Calculated properties

HI adsorbed on the N/Ti-terminated TiN(100) surface by rev-vdW-DF2 → zero-point energy change on adsorption (ΔZPE) 0.03 eV, net atoms-in-molecules (AIM) charge of the adsorbate -0.04 e, adsorption-induced work function shift Δφ for a surface area of 1.07 nm² per adsorbate -0.11 eV, upper end of the adsorbate's harmonic vibrational spectrum 2029 cm-1
Y-doped layered hexagonal GaN (8.33% of cation sites, layers held flat), fully relaxed, single Ga<sub>44</sub>Y<sub>4</sub>N<sub>48</sub> SQS by DFT (LDA) (remark: not checked against measurements) → ΔE relative to wurtzite 406.7 meV per formula unit
the reactant complex of the gas-phase protolysis Al(CH3)3 + CH3OH → Al(CH3O)(CH3)2 + CH4, singlet by ωB97X-D3(BJ) → entropy minus the summed entropies of the isolated reactants, all at 1 bar and 298 K -150.3 J/(mol K), sum of Hirshfeld charges on the atoms of the first reactant -0.30 e
gas-phase insertion Ni(tmeda)Cl2 + SiH2 → Ni(SiH2Cl)(tmeda)Cl, tmeda: tetramethylethylenediamine by r2SCAN-D4//ωB97X-D3(BJ) (remark: the same calculation in ωB97M-V missed its lab check on transition metals' reaction enthalpies) → enthalpy of reaction at 298 K -253.6 kJ mol⁻¹
AlN(10-10) with one OH on each surface Al atom and one H on each surface N atom, Cl atom (in ClMoO2; bonded to Mo) of the adsorbed product of the step O-H* + MoO2Cl2 → O-MoO2Cl* + HCl, at a coverage of 1.08/nm² by r2SCAN ΔSCF on r2SCAN+rVV10 geometries (remark: its lab check passed, but had no case like this; the surface is metastable, as it has a lower form; the product may have lower forms) → Cl 2p3/2 core ionization energy (relative to the vacuum level of the surface with no adsorbate, calibrated using one experimental peak) 203.93 eV
NiSi (nickel monosilicide) (space group Pnma, orthorhombic), freestanding 1.84-nm-thick (010)-oriented thin film, 11 layers of atoms, upper face decorated with ordered nitrogen adatoms (3.5 nm⁻²), J ∥ [001], T = 300 K by RPBE on rescaled r2SCAN geometries (remark: not checked against measurements) → ballistic-limit G/W (chemical potential shift Δμ = -0.2 eV) 7.69 G₀/nm, ballistic-limit G/W (chemical potential shift Δμ = -0.1 eV) 7.27 G₀/nm, ballistic-limit G/W (chemical potential shift Δμ = +0.1 eV) 7.64 G₀/nm, ballistic-limit G/W (chemical potential shift Δμ = +0.2 eV) 8.27 G₀/nm
(2×1) Si(001) with Cl termination everywhere else, band of the Se-H stretch of SeH bonded to Si (one mode per cell) at the reacting site after the step H2Se(g) → SeH* + H* (at the two atoms of one dimer (bare Si and bare Si)), cell area 2.4 nm² by r2SCAN+rVV10 (remark: the product may have lower forms) → mean bond distance of the stretching bonds 1.473 Å, longitudinal interatomic force constant (Cartesian IFC) of the bond 20.6 eV/Å²
bare Si(001)-2×1 surface, reaction SiH3CH3(g) → SiH2CH3* + H* (dissociative adsorption; SiH2CH3 goes to the As atom and H to the Si atom) at the two atoms of one dimer (bare Si and bare As), 2.36 nm² surface cell by transition-state theory on rev-vdW-DF2//r2SCAN+rVV10 (remark: r2SCAN+rVV10 missed its lab check on barriers) → base-10 logarithm of the rate constant (s⁻¹) at 800 °C, with the adsorbed state as the initial state 9.2, base-10 logarithm of the rate constant (s⁻¹) at 1000 °C, with the adsorbed state as the initial state 9.6
the reaction MoF5* + SiCl3* → MoF4* + SiCl3F* on Si-terminated Mo3Si(110) by harmonic transition-state theory on optB88-vdW//rev-vdW-DF2 (remark: the same calculation in rev-vdW-DF2 missed its lab check on barriers; a bond is so stretched that an adsorbate may be little more than its pieces; further bonds break past the saddle) → lg(k<sub>rev</sub>/s⁻¹) at 300 °C, site-normalised, unit coverages 5.6
beta-silicon nitride (space group P6<sub>3</sub>/m, hexagonal), Zn on the Si site (Zn<sub>Si</sub>), charge -1, spin 1/2, about Cs symmetry, nucleus: Si with 4 N at 1.72 to 1.74 Å, 1.74 Å from the atom with the most spin, mean of 2 alike by DD-PBE0 on HSE06 geometries (remark: the isotropic part lacks core polarization) → isotropic ²⁹Si hyperfine parameter A<sub>iso</sub> 28.6 MHz, anisotropic part b of the silicon-29 hyperfine interaction (where A∥ = a + 2b) 0.34 MHz
Ir(111)-(2×2) with 0.25 ML of O in fcc sites, Xe atom (bonded to Ir of the surface) of reacted XeF2 (split into Xe (on Ir) and 2 × F (on Ir)), at a coverage of 0.98/nm² by r2SCAN ΔSCF on r2SCAN+rVV10 geometries (remark: its lab check passed, but had no case like this; other products may be lower) → Xe 3d5/2 binding energy (referenced to the Fermi level, calibrated to one measured line) 669.31 eV
Ge-doped polar orthorhombic Hf<sub>0.5</sub>Zr<sub>0.5</sub>O<sub>2</sub> (Pca2₁) with Ge on 6.25% of cation sites, (111) layer strained biaxially by +2%, random alloy modelled by a single Hf<sub>15</sub>Zr<sub>15</sub>Ge<sub>2</sub>O<sub>64</sub> SQS, no domain walls, long axis as 1 and polarization direction as 3, fluorite taken as the nonpolar reference by DFT-r2SCAN (remark: not checked against measurements) → piezoelectric tensor component e<sub>31</sub> -6.15 C m⁻², piezoelectric tensor component e<sub>32</sub> -3.66 C m⁻², piezoelectric tensor component e<sub>15</sub> -0.79 C m⁻², piezoelectric tensor component e<sub>24</sub> 0.74 C m⁻²
ZnInGaO<sub>4</sub> (indium gallium zinc oxide) (space group R3m, rhombohedral), Ge on the In site (Ge<sub>In</sub>), ordered structure, charge state +1, phonon-carrier scattering neglected, defect concentration 1×10²⁰ cm⁻³, directionally averaged by r2SCAN + T-matrix and Boltzmann transport (remark: this method missed its lab check on dopants that give free carriers; the defect's scattering is probably a little low; the real, disordered material conducts heat much less well) → k<sub>L</sub> (T = 200 K) 38.6 W/mK, k<sub>L</sub> (T = 400 K) 16.3 W/mK, k<sub>L</sub> (T = 600 K) 10.4 W/mK
HfSiO<sub>4</sub> (hafnium orthosilicate) (space group I4<sub>1</sub>/amd, tetragonal), F on the O site (F<sub>O</sub>), Δμ<sub>i</sub> = 0 for all elements, relative to the elemental phases by DFT-HSE06 (remark: not checked against measurements) → formation energy ΔE<sub>f</sub> with the Fermi level at the center of the bandgap 0.37 eV, preferred defect charge q with the electron chemical potential at mid-gap 1 e, formation energy E<sub>f</sub> of the defect with charge +1 for a Fermi level at the top of the valence band -3.24 eV, formation energy E<sub>f</sub> of the defect with charge -1 for a Fermi level at the top of the valence band 7.75 eV
first transition state in the aqueous cleavage of the Ge-H bond of GeH(GeH3)(OH)-H (a cluster model of germanium) by OH⁻, 3 further explicit waters, etchant at 1 mol/L, associative path; at this point: Ge-O forms and H transfer by ωB97M-V/SMD//B3LYP-D4 → bond order (Wiberg) of the Ge–H linkage to the departing fragment 0.93, IAO charge on the central Ge atom 0.69 e, intrinsic atomic orbital (IAO) charge of the departing hydrogen -0.12 e, Wiberg bond index of the forming Ge–O bond 0.13
gaseous Co(O2CH)2, name: bis(formato)cobalt by B2GP-PLYP-D3(BJ)//ωB97X-D3(BJ) (remark: not checked against measurements) → ionisation energy (vertical) 10.57 eV, EA_v 0.87 eV
clean Si<sub>0.5</sub>Ge<sub>0.5</sub>(001)-(2×1) surface of a layer commensurate with the silicon lattice (−2.0% in-plane strain), reaction SiH2Cl2(g) → SiHCl2* + H* (dissociative adsorption; SiHCl2 goes to the Si atom and H to the Ge atom) at the two atoms of one dimer (bare Si and bare Ge), 2.36 nm² surface cell by r2SCAN+rVV10 (remark: this method missed its lab check on barriers; one random arrangement of the alloy) → activation barrier from the adsorbed state 0.47 eV, E<sub>TS</sub> − E(separated reactants) -0.02 eV, reverse barrier 2.01 eV, overall energy barrier (largest rise from any state to a later one) 0.47 eV
deprotonation of aqueous [In(C<sub>2</sub>H<sub>3</sub>N<sub>3</sub>)(H<sub>2</sub>O)<sub>5</sub>]³⁺ to give [In(C<sub>2</sub>H<sub>3</sub>N<sub>3</sub>)(OH)(H<sub>2</sub>O)<sub>4</sub>]²⁺ and H⁺, ligand, in any protonation state: 1,2,4-triazole by DLPNO-CCSD(T)/CBS//B3LYP-D4 plus ωB97M-V/SMD solvation with no outer waters and a literature proton hydration energy (remark: the same calculation in ωB97M-V/SMD missed its lab check; the method's mean absolute error on like measurements is 4.4 log units) → acid dissociation constant (pKa) at 25 °C -0.6
Si-terminated hexagonal MoSi<sub>2</sub>(10-11) with adsorbed H<sub>2</sub>O by optB88-vdW//rev-vdW-DF2 (remark: the same calculation in rev-vdW-DF2 missed its lab check) → surface binding energy of the adsorbate, E<sub>b</sub> (negative if bound) -0.38 eV
the gas-phase dissociative electron attachment e⁻ + MoO(NH2)2 → Mo(NH2)2 + O⁻ by B2GP-PLYP-D3(BJ)//ωB97X-D3(BJ) (remark: not checked against measurements; a ground state's spin is unsure) → thermodynamic energy threshold E<sub>thr</sub> at 0 K 5.44 eV
amorphous In-Ga-Zn oxide (In:Ga:Zn = 3:1:2), O atom (bonded to 3 In and 1 Zn; 3.78 Å from the defect) at an O vacancy (charge 0; the missing O was bonded to 4 In; nearest metals In at 1.7 Å, In at 2.1 Å, In at 2.2 Å, In at 2.4 Å and Ga at 3.4 Å) by LAK on r2SCAN geometries (remark: such values missed their lab check; a learned potential made the glass; includes a lasting rearrangement of the glass) → ¹⁷O QCC (C_Q) -2.03 MHz
the reaction MoOF2* → MoF2* + O* on Mo(110) by harmonic transition-state theory on r2SCAN+rVV10//rev-vdW-DF2 (remark: the same calculation in rev-vdW-DF2 missed its lab check on barriers; the saddle has no imaginary mode on a rigid slab; the barrier may be too low, as DFT didn't follow the whole path) → lg(k<sub>fwd</sub>/s⁻¹) at 200 °C 9.9, lg(k<sub>fwd</sub>/s⁻¹) at 300 °C 10.3, lg(k<sub>fwd</sub>/s⁻¹) at 400 °C 10.7, lg(k<sub>rev</sub>/s⁻¹) at 300 °C, site-normalised, unit coverages 4.4
RhH adsorbed on the Al/Rh-terminated RhAl(110) surface by rev-vdW-DF2 (remark: this method missed its lab check) → ΔE<sub>f</sub> vs. Rh(s) and H<sub>2</sub>(g) 0.53 eV
SiO2 on the polar faces of 4H-SiC, O atom (bonded to 1 C at 1.45 Å and 1 Si at 1.69 Å with an angle of 118°; 4.1 Å from the defect's centre; 0.5 Å into the amorphous SiO2 from the interface at the C face (000-1) of 4H-SiC) at an O vacancy (charge +2; 1.7 Å into the amorphous SiO2 from the interface at the C face (000-1) of 4H-SiC) in a stack by DFT-HSE06 (remark: one small model of the interface) → IAO-derived net atomic charge q(O) in the ground state -0.67 e